First-principles data

| Compound | Space group | Functional | Remark | CdSbP–ZnSbP mixing energy (C2 endmembers as reference) [meV per atom] |
|---|---|---|---|---|
| triclinic Cd1 P4 Sb4 Zn3 | #1 | HSEsol | doubtful: it includes the strain energy of another functional's geometry | 9.010 |